Calculated properties

Calculations on the Cu<sub>i</sub>–B<sub>Si</sub> complex in α-quartz silica [P3<sub>2</sub>21] (charge +1, C1 symmetry, local vibrational mode: the 2nd highest of 3, mostly of atoms other than the defect's B, in a phonon gap) with HSE06 at r²SCAN's lattice (remark: its lab check passed, but had no case like this) yield an ω<sub>harm</sub> of 975 cm^-1.
Calculations on the band of the Ge-H stretch of GeH bonded to three Si (one mode per cell) at the reacting site before the step H* + H* → H2(g) (at the two atoms of one dimer (Si-H and Ge-H)) on otherwise pristine 2×1-reconstructed silicon (001) surface (2.4 nm² cell) with rev-vdW-DF2 yield a harmonic vibrational wavenumber ν̃ of 1981 cm^-1.